First-principles data

Calculations on monoclinic ordered Mg0.5Hg0.5S [C2/m, no. 12] with B3LYP yield a calculated energy gap of 2.98 eV.
Calculations on rhombohedral Cs2FBr [R-3m, no. 166] with HSE06 yield a calculated energy gap of 5.57 eV.
Calculations on LaMoN3 [Ama2] with HSEsol yield a calculated energy gap of 1.81 eV.
With revM06, we obtain for cubic Na3Sb (+1% uniaxial strain parallel to [001]) a calculated energy gap of 2.66 eV. Experimentally, Na3Sb (hexagonal, P63/mmc) has a band gap of 1.1 eV (n-type photocathode).
With BLYP, we obtain for BaAgGa3 [I4mm] (+0.8% biaxial strain in the (001) plane) a calculated energy gap of 0.00 eV.
Calculations on orthorhombic InAlCdO4 [Imma, no. 74] with DSH yield a calculated energy gap of 4.21 eV.
Calculations on tetragonal Pb3S2Se [I4/mmm, no. 139] (under 2 GPa pressure) with r²SCAN yield a calculated energy gap of 0.53 eV.
Calculations on MgHg3S2Te2 [Pm] (+0.8% biaxial strain in the (001) plane) with MN15 (remark: doubtful: the run may have ended in a false, metastable or unconverged electronic or spin state) yield a calculated energy gap of 0.31 eV.
Calculations on tetragonal GaCuMg2Se4 [I-42m, no. 121] (+2.4% uniaxial strain parallel to [110]) with LDA yield a calculated energy gap of 0.83 eV.
With HSEsol, we obtain for Sc3RuAg2 [P4/mmm] a calculated energy gap of 0.00 eV.
Calculations on ZnAl2SnN4 [I-4] with HSE06 yield a calculated energy gap of 3.07 eV.
Calculations on hexagonal ZnRbSb [P6_3/mmc, no. 194] (at the lattice parameters of KZnSb) with MS2 yield a calculated energy gap of 0.72 eV.
With r²SCAN+SOC, we obtain for ZrPd6Pt2 [Immm] a calculated energy gap of 0.00 eV.
Calculations on CdI2-type SiS2 with DSH yield a calculated energy gap of 2.66 eV.
Calculations on tetragonal Cu3ScMg2 [P4/mmm, no. 123] with HSE12 yield a calculated energy gap of 0.00 eV.
Calculations on orthorhombic Hg2Zn2SSeTe2 [Fmm2, no. 42] with HSE06 yield a calculated energy gap of 0.66 eV.